Simulation summary

Within r2SCAN-D4//ωB97X-D3(BJ), gaseous ZrCpCl2 (name: dichloro(cyclopentadienyl)zirconium) (remark: not checked against measurements) is found to have a VIE of 6.95 eV, an adiabatic ionization energy of 6.89 eV and an EA (vertical) of 0.70 eV.

gaseous RuOCl4 (name: tetrachlorooxoruthenium) was studied in B2GP-PLYP-D3(BJ)//ωB97X-D3(BJ) (remark: not checked against measurements), where its VIE equals 10.42 eV, its adiabatic ionization energy (rearranged cation) equals 10.69 eV, its EA (vertical) equals 3.43 eV, its adiabatic electron affinity EA_ad equals 4.23 eV and its anion VDE equals 4.37 eV.

Within PBE0-D3(BJ)//ωB97X-D3(BJ), gaseous V(NMe2) (name: (dimethylamido)vanadium) (remark: not checked against measurements) is found to have a VIE of 6.29 eV, an adiabatic ionization energy of 6.18 eV, an EA (vertical) of 0.39 eV, an adiabatic electron affinity EA_ad of 0.44 eV and an anion VDE of 0.46 eV.

gaseous HfCl(OMe)2 (name: chlorodimethoxohafnium) was studied in ωB97M-V//ωB97X-D3(BJ) (remark: not checked against measurements), where its VIE equals 6.76 eV, its adiabatic ionization energy equals 6.50 eV, its EA (vertical) equals 0.56 eV, its adiabatic electron affinity EA_ad equals 0.62 eV and its anion VDE equals 0.68 eV.

gaseous MnO(OH) (name: hydroxooxomanganese) was studied in B2GP-PLYP-D3(BJ)//ωB97X-D3(BJ) (remark: not checked against measurements), where its VIE equals 10.15 eV, its adiabatic ionization energy equals 9.67 eV, its EA (vertical) equals 2.08 eV, its adiabatic electron affinity EA_ad equals 2.22 eV and its anion VDE equals 2.43 eV.

Within B2GP-PLYP-D3(BJ)//ωB97X-D3(BJ), gaseous NiOBr (name: bromooxonickel) (remark: not checked against measurements) is found to have a VIE of 10.58 eV, an adiabatic ionization energy (rearranged cation) of 9.34 eV, an EA (vertical) of 3.72 eV, an adiabatic electron affinity EA_ad of 3.70 eV and an anion VDE of 3.76 eV.

Within CCSD(T)//ωB97X-D3(BJ), gaseous ReO3H (name: hydridotrioxorhenium) (remark: not checked against measurements) is found to have a VIE of 12.50 eV, an adiabatic ionization energy (rearranged cation) of 9.89 eV, an EA (vertical) of 1.17 eV, an adiabatic electron affinity EA_ad of 1.62 eV and an anion VDE of 1.84 eV.

Within B2GP-PLYP-D3(BJ)//ωB97X-D3(BJ), gaseous Co(SiCl3)(CO)4 (name: tetracarbonyl(trichlorosilyl)cobalt) (remark: not checked against measurements; the double hybrid and the other functionals disagree) is found to have a VIE of 10.43 eV.

gaseous InBr3(SMe2) (name: tribromo(dimethyl sulfide)indium) was studied in PBE0-D3(BJ)//ωB97X-D3(BJ) (remark: not checked against measurements), where its VIE equals 9.56 eV, its EA (vertical) equals 0.47 eV, its adiabatic electron affinity EA_ad equals 1.67 eV and its anion VDE equals 2.65 eV.

gaseous Co(CO)(NO)(CNMe) (name: carbonyl(methyl isocyanide)(nitrosyl)cobalt) was studied in r2SCAN-D4//ωB97X-D3(BJ), where its VIE equals 7.11 eV.

gaseous IrI (name: iridium monoiodide) was studied in CCSD(T)//ωB97X-D3(BJ) (remark: not checked against measurements), where its VIE equals 8.41 eV.

Within r2SCAN-D4//ωB97X-D3(BJ), gaseous ScH2(NH2) (name: amidodihydridoscandium) (remark: not checked against measurements) is found to have a VIE of 9.09 eV, an adiabatic ionization energy (rearranged cation) of 6.91 eV, an EA (vertical) of 0.42 eV, an adiabatic electron affinity EA_ad of 0.65 eV and an anion VDE of 0.77 eV.